{"formula": "strontium gallium tantalate (Sr₂GaTaO₆)", "sg": "I4/m, tetragonal", "case": "Ga-site Hf (Hf_Ga)", "xc": "the study of a defect in HSE06 (with r2SCAN's lattice and size correction)", "Hf's donor level below the conduction-band bottom, by HSE06 [eV]": 0.51, "defect's deepest level by HSE06, from the nearer band edge [eV]": 0.51}
{"formula": "AgMg₂ZnGaTe₅", "sg": "C222₁, orthorhombic", "case": "Ga-site Hf (Hf_Ga)", "xc": "the study of a defect in HSE06 (with r2SCAN+rVV10's lattice and size correction)", "Hf's donor level below the conduction-band bottom, by HSE06 [eV]": 0.50, "defect's deepest level by HSE06, from the nearer band edge [eV]": 0.50}
{"formula": "ZnGaAl2SiN5", "sg": "P21", "case": "Hf on Al's site", "xc": "the study of a defect in HSE06 (with r2SCAN's lattice and size correction)", "Hf's donor level below the conduction-band bottom, by HSE06 [eV]": 0.36, "defect's acceptor level by HSE06, above the valence-band top [eV]": 4.64, "defect's deepest level by HSE06, from the nearer band edge [eV]": 0.36}
{"formula": "CuMg₂GaTe₄", "sg": "I4̄2m, tetragonal", "case": "Ga-site Hf (Hf_Ga)", "xc": "the study of a defect in HSE06 (with r2SCAN+rVV10's lattice and size correction)", "Hf's donor level below the conduction-band bottom, by HSE06 [eV]": 0.30, "defect's deepest level by HSE06, from the nearer band edge [eV]": 0.30}
{"formula": "CaAgMg₂GaTe₅", "sg": "C222₁, orthorhombic", "case": "Ga-site Hf (Hf_Ga)", "xc": "the study of a defect in HSE06 (with r2SCAN+rVV10's lattice and size correction)", "Hf's donor level below the conduction-band bottom, by HSE06 [eV]": 0.26, "defect's acceptor level by HSE06, above the valence-band top [eV]": 1.88, "defect's deepest level by HSE06, from the nearer band edge [eV]": 0.26}